| Crystal | System | Theory | Remark | Adsorption energy before reaction (negative if bound) [eV] | Reaction energy (from the separated reactants to the separated products) [eV] | Reaction energy (from the separated reactants to the adsorbed products, before desorption) [eV] | Desorption energy of the gaseous product [eV] |
|---|---|---|---|---|---|---|---|
| (101)-oriented alpha-cristobalite SiO2 with a silanol number of 4.9 OH/nm2 (all single silanols) | reaction O-BCl2* + H2O2 → O-BCl(OOH)* + HCl (co-reactant's ligand exchange; following O-H* + BCl3 → O-BCl2* + HCl; the grafted B is bonded to one O of the surface), calculated in a cell of 1.63 square nanometers | HSE06-D3(BJ)//r2SCAN+rVV10 with a ωB97M-V cluster correction | not checked against measurements | -0.77 | -0.40 | -0.85 | 0.45 |